Computed values

Q: What does DFT-HSE06 give for trigonal MgAl2ZrO6 (space group P-3m1) (remark: doubtful: it includes the strain energy of another functional's geometry)?
A: The ΔE_f is -3.0 eV per atom.

Task: estimate the DFT (LDA) result for Ti3SSe3Te2 (space group P3m1) (remark: doubtful: it includes the strain energy of another functional's geometry).
Answer: ΔE_f -1.0 eV per atom

Q: What does DFT-r2SCAN give for orthorhombic Sc3Ni6Zn2In (space group Immm)?
A: The ΔE_f is -0.4 eV per atom.

Q: What does DFT-HSE06 give for rhombohedral ordered Ga0.75Al0.25P0.25As0.75 (space group R3m)?
A: The ΔE_f is -0.5 eV per atom.

Q: What does DFT-PBEsol give for KCs4CuO2Se (space group P4/mmm)?
A: The ΔE_f is -1.1 eV per atom.

Q: What does PET-MAD-S 1.6 (machine-learned potential) give for stannite copper zinc germanium sulfide?
A: The ΔE_f is -0.6 eV per atom.

Q: What does SOGGA11 give for rhombohedral Gd6TeO12 (space group R-3)?
A: The ΔE_f is -2.7 eV per atom.

Q: What does DFT-PBEsol give for hexagonal Zr3IrCoNiAl3 (space group P-6)?
A: The ΔE_f is -0.7 eV per atom.